According to DFT (LDA), PtNi (R-3m) has a net magnetic moment μ of 0.4 μ_B/atom. Experiment gives PtNi (disordered, Fm-3m) a saturation moment per atom of 0.25 μB (disordered, vibrating sample magnetometer).

At the DFT-PBEsol level, SiN3Cl (P21/m) shows a static dielectric constant ε_0 of 6.

According to MACE-MPA-0 (machine-learned potential), Ti4Zn (I4/mmm) (-2.4% (100) biaxial strain) has a strain energy per atom of 12.37 meV per atom and an average of the two in-plane principal stresses (tension taken as positive) of -5.018 GPa.

At the DFT-r2SCAN level, ordered HgSe0.4Te0.6 (R3m) shows a volumetric mass density of 7.750 g/cm³, a ⟨d_NN⟩ of 2.755 Å, a unit-cell parameter a of 4.543 Å, a length of lattice vector c of 55.52 Å and a mean Hg-site bond distance (CN = 4) of 2.782 Å.

At the AM05 level, ZrTiAg2Cu2In2 (P-4m2) shows a formation energy of -0.1 eV atom⁻¹.

At the DFT-PBEsol level, W2Nb2CN (P3m1) shows a formation energy of -0.4 eV atom⁻¹.

According to Stillinger-Weber (force field), Hg4SSe2Te (R3m) has a lowest Γ-point phonon frequency excluding acoustic modes (imaginary reported as negative) of 30.22 cm-1.

At the r²SCAN+D3(BJ) level, Sc2InGaO6 (P-3m1) (pressurized to 6 GPa) shows a mean atomic volume of 12 A^3/atom.